Simulation summary

LDA run on Mo2STe3 in C2/m, sheet, 1 layer finished: calculated E_g (direct) = 1.145 eV
r²SCAN run on Sc2RuBi in P4/mmm, Mn atom occupying a Sc lattice site, 1 in 16 finished: unit-cell edge length a = 3.255 Å, unit-cell parameter c = 7.968 Å, mean dopant-site bond length (CN = 13) = 3.096 Å, relative change in mean atomic volume = -0.152 %
r2SCAN+rVV10 run on MgZr12Al3 in P4/mmm, Ge atom occupying an Al lattice site (site 1 of 2), 1 in 6 finished: substitution energy E_sub = -0.3 eV
LDA run on Ti3AlC in R-3m, Bi substituting for Ti, 1 in 21 finished: N(E) within ~0.4 eV of E_F = 0.790 states/eV per atom
GGA-PBEsol run on HfNbPt2Ge2 in Pmn2_1 finished: volume per atom = 16 Å^3/atom
optPBE-vdW run on Ba8SrPt4 in P-1, neutral Ba self-interstitial, 26-atom cell, from the pure elements (remark: doubtful: it includes the strain energy of another functional's geometry) finished: E_f = 0.7 eV
r²SCAN run on Mg2CdY3Au2Ag in Amm2 finished: calculated density = 7.547 g/cm³, mean nearest-neighbour distance = 2.889 Å, unit-cell edge length a = 4.015 Å, b = 13.24 Å, unit-cell parameter c = 7.694 Å, average nearest-neighbor distance around Mg (CN = 12) = 3.191 Å
GGA-PBEsol run on In5GaAs2Sb4 in C2, (100) surface, 13.4 Å film finished: γ_surf = 0.4 J/m²